[PBE0-D3(BJ) on r2SCAN+rVV10 geometries] amorphous HfAl2O5, reaction Al-O + H2 → Al-H + H-O of one molecule with one Al-O bond, mean over 3 typical bonds (remark: barely checked against measurements; a learned potential made the glass; probably about 0.2 eV too low, to judge by coupled cluster on molecules; the search is unsure in glasses with a metal; many such bonds gave no path; at some sites the attacked bond doesn't fully break): transition-state energy (relative to the free gas and the empty glass) = 2.48 eV
[HSE06-D3(BJ)//r2SCAN+rVV10] a-Si2N2O slab carrying 1.7 NH2, 3.4 OH and 3.4 NH per nm² of surface, etch step (*N)(*O)2Si(NH2) + HCl(g) → (*N)(*O)2SiCl + NH3(g) (HCl replacing NH2), central Si with r(Si–O) = 1.63, 1.64 Å and r(Si–N) = 1.71, 1.72 Å before reaction, scissile bond 1.71 Å, A_cell = 1.18 nm² (remark: r2SCAN+rVV10 missed its lab check on barriers; a higher saddle may lie on the way; its edge-sharing tetrahedra may be unusually reactive; one patch of a glass that a learned potential made; one site of one small amorphous model; the saddle covers only a later part of the step; the surface is metastable, as it has a lower form): transition-state energy (relative to the separated reactants) = -0.11 eV
[RPBE//r2SCAN+rVV10] bare InN(0001)-2×2 surface with In adatoms, reaction N2H4(g) → NH2* + NH2* (dissociative adsorption; NH2 goes to the In rest atom and NH2 to the In adatom) at an adatom and the nearest rest atom (bare In and bare In), in-plane supercell area 1.30 nm² (remark: r2SCAN+rVV10 missed its lab check on barriers; a structure isn't fully relaxed; its electronic state is in doubt): transition-state energy (relative to the separated reactants) = -0.34 eV
[r2SCAN on r2SCAN+rVV10 geometries] GeS2 with an amorphous structure, reaction S-S + CH3OH → S-OCH3 + H-S of one molecule with one S-S bond, site-averaged over 3 representative bonds (remark: barely checked against measurements; a learned potential made the glass; probably about 0.2 eV too low, to judge by coupled cluster on molecules): transition-state energy (relative to the free gas and the empty glass) = 2.87 eV, activation barrier (from the molecule's lowest state beside the bond) = 2.90 eV
[r2SCAN on r2SCAN+rVV10 geometries] boron-doped amorphous silica (4 B per 15 Si, Si30B8O72 supercell), reaction B-O + HCl → B-Cl + H-O of one molecule with one B-O bond, attack on B with 3 O ligands, at one bond of length 1.36 Å selected for a low TS, leaving O attached to 1 B and 1 Si at 138° relative to the bond (remark: barely checked against measurements; the glass is a bond-switching model; probably about 0.2 eV too low, to judge by coupled cluster on molecules; the attacked bond doesn't fully break): transition-state energy (relative to the free gas and the empty glass) = 0.75 eV, activation barrier (from the molecule's lowest state beside the bond) = 0.95 eV
[r2SCAN+rVV10] La2Si2O7 with an amorphous structure, reaction La-O + CH3OH → La-OCH3 + H-O of one molecule with one La-O bond, site: one bond selected for low TS energy, length: 2.36 Å, attacked La neighbours: 6 O, leaving O neighbours: 1 Si + 2 La, angles to the bond at O: 101°, 165° (remark: barely checked against measurements; a learned potential made the glass; other bonds change too; probably about 0.2 eV too low, to judge by coupled cluster on molecules; the search is unsure in glasses with a metal): transition-state energy (relative to the free gas and the empty glass) = -0.60 eV, activation barrier (from the molecule's lowest state beside the bond) = 0.43 eV
[PBE0-D3(BJ) on r2SCAN+rVV10 geometries] amorphous SiOCN with 11 at.% H (Si40O40N18C10H14 model), reaction Si-O + H2S → Si-SH + H-O of one molecule with one Si-O bond, for one 1.66 Å bond taken as typical, with O (2-fold coordinated by Si, bond angle 120°) displaced from the attacked Si (coordinated to 2 O, 1 N and 1 C) (remark: barely checked against measurements; the glass is a bond-switching model; probably about 0.2 eV too low, to judge by coupled cluster on molecules; the attacked bond doesn't fully break): transition-state energy (relative to the free gas and the empty glass) = 2.42 eV, activation barrier (from the molecule's lowest state beside the bond) = 2.47 eV
[PBE0-D3(BJ) on r2SCAN+rVV10 geometries] ZnSnO3 with an amorphous structure, reaction Zn-O + NH3 → Zn-NH2 + H-O of one molecule with one Zn-O bond, for one 2.09 Å bond chosen as representative, with 4 O around the Zn under attack and 2 Sn plus 1 Zn around the leaving O, at 95° and 140° to the bond (remark: barely checked against measurements; a learned potential made the glass; other bonds change too; probably about 0.2 eV too low, to judge by coupled cluster on molecules; the search is unsure in glasses with a metal): transition-state energy (relative to the free gas and the empty glass) = 2.20 eV, activation barrier (from the molecule's lowest state beside the bond) = 0.82 eV
[rev-vdW-DF2 on r2SCAN+rVV10 geometries] amorphous GeSe, reaction Ge-Se + HF → Ge-F + H-Se of one molecule with one Ge-Se bond, at one 2.4 Å bond picked as typical, with the attacked Ge bonded to 2 Se and 2 Ge, and the leaving Se to 2 Ge at an angle of 96° to the bond (remark: barely checked against measurements; a learned potential made the glass; probably about 0.2 eV too low, to judge by coupled cluster on molecules; the attacked bond doesn't fully break): transition-state energy (relative to the free gas and the empty glass) = 0.91 eV, activation barrier (from the molecule's lowest state beside the bond) = 1.20 eV
[rev-vdW-DF2 on r2SCAN+rVV10 geometries] organosilicate glass (SiCOH) with 25% of the bridging O atoms replaced by CH2 (Si32C16O48H32 supercell), reaction Si-O + CH3OH → Si-OCH3 + H-O of one molecule with one Si-O bond, for one representative 1.62 Å Si–O bond, attacked Si coordinated by 4 O, leaving O by 2 Si, Si–O–Si angle 128° (remark: barely checked against measurements; the glass is a bond-switching model; probably about 0.2 eV too low, to judge by coupled cluster on molecules): transition-state energy (relative to the free gas and the empty glass) = 1.59 eV, activation barrier (from the molecule's lowest state beside the bond) = 2.04 eV
[r2SCAN on r2SCAN+rVV10 geometries] TiO2 with an amorphous structure, reaction Ti-O + H2S → Ti-SH + H-O of one molecule with one Ti-O bond, attack on the Ti of one TiO5 unit, at a 2.08 Å bond selected for a low-lying TS and product, leaving O shared by 2 Ti at an angle of 143° (remark: barely checked against measurements; a learned potential made the glass; other bonds change too; probably about 0.2 eV too low, to judge by coupled cluster on molecules; the search is unsure in glasses with a metal; the attacked bond doesn't fully break; includes a lasting rearrangement of the glass): transition-state energy (relative to the free gas and the empty glass) = 1.19 eV
[r2SCAN+rVV10] Si(111) capped by a monolayer of Cl, one on each topmost Si, etch step Cl(g) → Cl (on the site's own Si), with the surface's Si-Si and Si-Si (the named bond) parted, and Si-Cl formed (the first reaction of Cl• near the Si-Si back bond of (*Si)2SiCl2; once the site has reacted with 1 Cl2), 1.15 nm² slab cell (remark: this method missed its lab check on barriers; an adsorbed atom starts beneath the surface; another bond may react more easily; includes the strain of a crowded layer; semilocal DFT tends to lower or remove radicals' barriers; without the halogen atom's spin-orbit coupling): transition-state energy (relative to the separated reactants) = -0.11 eV
[r2SCAN on r2SCAN+rVV10 geometries] GeSe2 with an amorphous structure, reaction Se-Se + CH3OH → Se-OCH3 + H-Se of one molecule with one Se-Se bond, at one 2.31 Å bond picked for a low product, with the attacked Se bonded to 1 Se and 1 Ge, and the leaving Se to 1 Se and 1 Ge at an angle of 108° to the bond (remark: barely checked against measurements; a learned potential made the glass; probably about 0.2 eV too low, to judge by coupled cluster on molecules; the highest of 2 saddles): transition-state energy (relative to the free gas and the empty glass) = 2.34 eV, activation barrier (from the molecule's lowest state beside the bond) = 2.51 eV
[PBE0-D3(BJ) on r2SCAN+rVV10 geometries] Si4O5N2 with an amorphous structure, reaction Si-N + H2 → Si-H + H-N of one molecule with one Si-N bond, one typical 1.73 Å Si–N bond, bonded neighbours: 2 O and 2 N for the target Si, 3 Si for the outgoing N, whose back-bonds lie at 131° and 131° to the bond (remark: barely checked against measurements; a learned potential made the glass; probably about 0.2 eV too low, to judge by coupled cluster on molecules; the attacked bond doesn't fully break; a higher saddle may lie on the way): transition-state energy (relative to the free gas and the empty glass) = 2.47 eV, activation barrier (from the molecule's lowest state beside the bond) = 2.62 eV
[r2SCAN on r2SCAN+rVV10 geometries] amorphous SiOC (9 at.% C, no H, modeled as Si42C10O64), reaction Si-O + CH3OH → Si-OCH3 + H-O of one molecule with one Si-O bond, min. found across such bonds (remark: barely checked against measurements; the glass is a bond-switching model; probably about 0.2 eV too low, to judge by coupled cluster on molecules): transition-state energy (relative to the free gas and the empty glass) = -0.19 eV
[PBE0-D3(BJ) on r2SCAN+rVV10 geometries] amorphous Zr2Al2O7, reaction Zr-O + H2 → Zr-H + H-O of one molecule with one Zr-O bond, lowest found in a search over such bonds (remark: barely checked against measurements; a learned potential made the glass; probably about 0.2 eV too low, to judge by coupled cluster on molecules; the search is unsure in glasses with a metal): transition-state energy (relative to the free gas and the empty glass) = 0.92 eV
[PBE0-D3(BJ) on r2SCAN+rVV10 geometries] amorphous carbon hydrogenated to 36 at.% H (model composition C96H54), reaction C-C + HBr → C-Br + H-C of one molecule with one C-C bond, one bond chosen as typical (1.57 Å), attacked C coordinated by 1 H and 3 C, leaving C by 4 C, angles to the bond 98°, 104°, 121° (remark: barely checked against measurements; the glass is a bond-switching model; probably about 0.2 eV too low, to judge by coupled cluster on molecules; the highest of 2 saddles; the product is barely a minimum): transition-state energy (relative to the free gas and the empty glass) = 4.14 eV, activation barrier (from the molecule's lowest state beside the bond) = 2.86 eV
[PBE0-D3(BJ) on r2SCAN+rVV10 geometries] Ga2O3 with an amorphous structure, reaction Ga-O + H2 → Ga-H + H-O of one molecule with one Ga-O bond, for one representative 1.84 Å Ga–O bond, attacked Ga coordinated by 5 O, leaving O by 3 Ga, at 99° and 129° to the breaking bond (remark: barely checked against measurements; a learned potential made the glass; other bonds change too; probably about 0.2 eV too low, to judge by coupled cluster on molecules; the search is unsure in glasses with a metal; reducing the cations instead may be far more favourable; the attacked bond doesn't fully break): transition-state energy (relative to the free gas and the empty glass) = 2.13 eV, activation barrier (from the molecule's lowest state beside the bond) = 2.12 eV
[rev-vdW-DF2 on r2SCAN+rVV10 geometries] Nb2O5 with an amorphous structure, reaction Nb-O + NH3 → Nb-NH2 + H-O of one molecule with one Nb-O bond, one bond chosen for product stability, 1.86 Å long, coordination 5 O at the attacked Nb and 2 Nb at the leaving O, angle at that O 110° (remark: barely checked against measurements; a learned potential made the glass; other bonds change too; probably about 0.2 eV too low, to judge by coupled cluster on molecules; the search is unsure in glasses with a metal; the attacked bond doesn't fully break; counted from a lower form of the glass): transition-state energy (relative to the free gas and the empty glass) = 0.31 eV
[rev-vdW-DF2 on r2SCAN+rVV10 geometries] organosilicate glass (SiCOH) with one methyl group to three Si (modelled as Si30C10O55H30), reaction Si-O + H2S → Si-SH + H-O of one molecule with one Si-O bond, at one 1.62 Å bond picked for a low transition state, with the attacked Si bonded to 4 O, and the leaving O to 2 Si at an angle of 122° to the bond (remark: barely checked against measurements; the glass is a bond-switching model; probably about 0.2 eV too low, to judge by coupled cluster on molecules): transition-state energy (relative to the free gas and the empty glass) = 1.11 eV, activation barrier (from the molecule's lowest state beside the bond) = 1.58 eV
[r2SCAN on r2SCAN+rVV10 geometries] GeO2 with an amorphous structure, reaction Ge-O + CH3OH → Ge-OCH3 + H-O of one molecule with one Ge-O bond, one bond chosen for product stability, 1.77 Å long, coordination 4 O at the attacked Ge and 2 Ge at the leaving O, angle at that O 111° (remark: barely checked against measurements; a learned potential made the glass; other bonds change too; probably about 0.2 eV too low, to judge by coupled cluster on molecules; the attacked bond doesn't fully break): transition-state energy (relative to the free gas and the empty glass) = 0.23 eV, activation barrier (from the molecule's lowest state beside the bond) = 0.94 eV
[RPBE//r2SCAN+rVV10] α-cristobalite SiO2(101) with 4.9 Q3 silanols (single Si-OH) per nm², reaction O-InEt2* + O3 → O-InEt(OOOEt)* (oxidant's insertion; following O-H* + InEt3 → O-InEt2* + C2H6; the grafted In is bonded to one O and one OH of the surface), in-plane supercell area 1.63 nm² (remark: not checked against measurements; its electronic state is in doubt; one determinant describes ozone poorly): transition-state energy (relative to the separated reactants) = -0.26 eV, reverse barrier = 1.95 eV
[r2SCAN+rVV10] x = 1.75 composition of a-SiOₓ modeled by Si40O70, reaction Si-O + HCl → Si-Cl + H-O of one molecule with one Si-O bond, for one representative 1.62 Å Si–O bond, attacked Si coordinated by 4 O, leaving O by 2 Si, Si–O–Si angle 127° (remark: barely checked against measurements; the glass is a bond-switching model; probably about 0.2 eV too low, to judge by coupled cluster on molecules): transition-state energy (relative to the free gas and the empty glass) = 1.61 eV, activation barrier (from the molecule's lowest state beside the bond) = 1.84 eV
[r2SCAN+rVV10] x = 1.5 composition of a-SiOₓ modeled by Si44O66, reaction Si-O + NH3 → Si-NH2 + H-O of one molecule with one Si-O bond, for one representative 1.63 Å Si–O bond, attacked Si coordinated by 4 O, leaving O by 2 Si, Si–O–Si angle 156° (remark: barely checked against measurements; the glass is a bond-switching model; probably about 0.2 eV too low, to judge by coupled cluster on molecules): transition-state energy (relative to the free gas and the empty glass) = 1.67 eV, activation barrier (from the molecule's lowest state beside the bond) = 2.07 eV
[HSE06-D3(BJ)//r2SCAN+rVV10 with a ωB97M-V cluster correction] Si0.5Ge0.5(100)-(2×1) slab with every dimer atom bonded to a single Cl, etch step (*Ge)(*Si)(*SiCl)GeCl + Cl(g) → (*Ge)(*SiCl)GeCl2 + *Si• (Cl• breaking the Ge-Si back bond, from the Ge side), at a site where one Ge atom starts bonded to Cl at 2.16, Si at 2.41, Si at 2.47, Ge at 2.44 Å, 1.22 nm² cell (remark: r2SCAN+rVV10 missed its lab check on barriers; one random arrangement of the alloy; other bonds change too; semilocal DFT tends to lower or remove radicals' barriers; the saddle may be that of another motion; without the halogen atom's spin-orbit coupling): transition-state energy (relative to the separated reactants) = -0.06 eV
[rev-vdW-DF2 on r2SCAN+rVV10 geometries] Hf2Si2O5N2 with an amorphous structure, reaction Si-O + H2 → Si-H + H-O of one molecule with one Si-O bond, for one representative 1.63 Å Si–O bond, attacked Si coordinated by 1 O and 3 N, leaving O by 2 Si, Si–O–Si angle 132° (remark: barely checked against measurements; a learned potential made the glass; probably about 0.2 eV too low, to judge by coupled cluster on molecules; the search is unsure in glasses with a metal; the highest of 2 saddles; the attacked bond doesn't fully break; a higher saddle may lie on the way; the search may have missed a lower form): transition-state energy (relative to the free gas and the empty glass) = 2.35 eV, activation barrier (from the molecule's lowest state beside the bond) = 2.51 eV
[HSE06-D3(BJ)//r2SCAN+rVV10] hydroxylated rutile SnO2(110), with 4.7 terminal OH and 4.7 bridging OH per nm², reaction O-H* + SnMe(NMe2)3 → O-Sn(NMe2)3* + CH4 (first ligand exchange), 1.29 nm² cell (remark: r2SCAN+rVV10 missed its lab check on barriers; a barrierless path may exist; a lower path may exist; sensitive to the slab's thickness): transition-state energy (relative to the separated reactants) = 0.38 eV
[r2SCAN on r2SCAN+rVV10 geometries] amorphous hydrogenated silicon with 10 at.% hydrogen content (simulated as H12Si108), reaction Si-H + H2S → Si-SH + H2 of one molecule with one Si-H bond, single Si–H bond (1.5 Å) chosen for a low TS energy, attacked Si with 1 H and 3 Si neighbours, leaving H with 1 Si neighbours (remark: barely checked against measurements; a learned potential made the glass; some cells of the glass have a lower form; probably about 0.2 eV too low, to judge by coupled cluster on molecules; the highest of 3 saddles; a higher saddle may lie on the way; the gap nearly closes, so one determinant may be unreliable): transition-state energy (relative to the free gas and the empty glass) = 1.22 eV
[PBE0-D3(BJ) on r2SCAN+rVV10 geometries] amorphous silicon oxyfluoride (SiOF) whose F atomic fraction is 7% (represented by Si36F8O68), reaction Si-O + H2S → Si-SH + H-O of one molecule with one Si-O bond, at one 1.59 Å bond picked as typical, with the attacked Si bonded to 1 F and 3 O, and the leaving O to 2 Si at an angle of 153° to the bond (remark: barely checked against measurements; the glass is a bond-switching model; probably about 0.2 eV too low, to judge by coupled cluster on molecules; the attacked bond doesn't fully break): transition-state energy (relative to the free gas and the empty glass) = 2.05 eV, activation barrier (from the molecule's lowest state beside the bond) = 2.32 eV
[PBE0-D3(BJ) on r2SCAN+rVV10 geometries] As2Se3 with an amorphous structure, reaction As-Se + HF → As-F + H-Se of one molecule with one As-Se bond, for cleavage of one 2.49 Å bond selected for a low transition-state energy, where the attacked As has 3 Se neighbors and the departing Se has 2 As neighbors, with an As–Se–As angle of 90° (remark: barely checked against measurements; a learned potential made the glass; probably about 0.2 eV too low, to judge by coupled cluster on molecules): transition-state energy (relative to the free gas and the empty glass) = 0.68 eV, activation barrier (from the molecule's lowest state beside the bond) = 0.92 eV
[PBE0-D3(BJ) on r2SCAN+rVV10 geometries] amorphous Si40C44H60 (SiC:H, [H] = 42 at.%), reaction Si-C + CH3OH → Si-OCH3 + H-C of one molecule with one Si-C bond, at one 1.89 Å Si–C bond chosen for a low-energy product, with the attacked Si bonded to 4 C and the leaving C bonded to 1 H and 3 Si at 84°, 113° and 116° to the bond (remark: barely checked against measurements; the glass is a bond-switching model; probably about 0.2 eV too low, to judge by coupled cluster on molecules): transition-state energy (relative to the free gas and the empty glass) = 1.70 eV, activation barrier (from the molecule's lowest state beside the bond) = 1.73 eV
[PBE0-D3(BJ) on r2SCAN+rVV10 geometries] silicon-rich amorphous SiN:H containing 13 at.% hydrogen (modeled as Si52N56H16), reaction Si-N + HCl → Si-Cl + H-N of one molecule with one Si-N bond, min. found across such bonds (remark: barely checked against measurements; the glass is a bond-switching model; probably about 0.2 eV too low, to judge by coupled cluster on molecules; the attacked bond doesn't fully break): transition-state energy (relative to the free gas and the empty glass) = -0.30 eV